Computed values

## MgCo (P4/nmm)
DFT-r2SCAN results
dNN(Co–Co): 2.37 Å
nearest-neighbour Mg–Co distance: 2.73 Å

## monoclinic Nd4N2Se3 (C2/c, monoclinic)
DFT-r2SCAN results
Pugh's ratio B/G: 2.03
longitudinal elastic wave velocity (vl): 4.27 km s⁻¹
transverse speed of sound: 2.33 km s⁻¹
mean sound speed: 2.60 km s⁻¹
Debye temp.: 267 K
minimum lattice thermal conductivity: 0.59 W m⁻¹ K⁻¹

## triclinic C14H13BrO3 (P-1, triclinic)
r2SCAN+rVV10 results
EFG tensor eigenvalue Vzz for Br: 80.1 ×10²¹ V/m²
quadrupole asymmetry parameter for bromine: 0.16
Br quadrupolar coupling constant CQ (absolute value): 598 MHz
Br NQR frequency ν_NQR (highest line): 300 MHz

## 4H-BaCrO3 (P63/mmc)
r2SCAN+U results
R(450 nm): 15 %
R(550 nm): 12 %
R(633 nm): 13 %
R(650 nm): 12 %

## MgMn2(PO4)2F2 (P-1)
DFT-HSE06 results
calculated direct band gap: 3.39 eV

## monoclinic Ga2ZnAg (C2/c, monoclinic)
DFT-r2SCAN results
mean atomic volume: 16.9 Å³ per atom

## Ca3YSc3Te8 (R-3m)
r2SCAN+rVV10 results
mean atomic volume: 29.8 Å³ per atom

## tetragonal Rh4Sr2Ge3Sb (P-4m2, tetragonal)
DFT-r2SCAN results
Fermi-level density of states: 0.48 per eV per atom

## orthorhombic PuZnKSe3 (Cmcm, orthorhombic)
r2SCAN+rVV10 results
me* (DOS): 4.6 m_0
Nc at room temperature: 2.5e+20 cm⁻³
gap to the next-higher conduction band in the same spin channel: 0.07 eV
energy of the opposite-spin conduction band minimum above the CBM: 1.00 eV
effective mass of holes: 1.1 m_0
valence-band density-of-states effective mass: 1.3 m_0

## RbHg5Br11 (C2/m)
r2SCAN+rVV10 results
me*: 0.37 m_0

## LiCa4F10 (C2/m)
DFT-r2SCAN results
electron effective mass along [100]: 6.2 m_0
effective electron mass in the b direction: 7.7 m_0

## AgCuGeSe3 (Cc)
DFT-r2SCAN results
mean atoms-in-molecules (AIM) charge on Ag: 0.34 e
mean atoms-in-molecules (AIM) charge on Cu: 0.44 e
mean atoms-in-molecules (AIM) charge on Ge: 0.95 e
mean atoms-in-molecules (AIM) charge on Se: -0.58 e

## orthorhombic AuRhCa (Imma, orthorhombic)
DFT-r2SCAN results
Fermi-level density of states: 0.69 per eV per atom

## triclinic BaSbF7 (P-1, triclinic)
DFT-r2SCAN results
hole effective mass along [100]: 1.1 m_0

## rhombohedral Ta4Ti2Ba7O21 (R-3m, rhombohedral)
DFT-r2SCAN results
bulk modulus B0: 129 GPa

## orthorhombic RhCo2Hf3 (Cmmm, orthorhombic)
DFT-r2SCAN results
spontaneous magnetization: 0.31 T
electron spin polarisation at εF: 54 %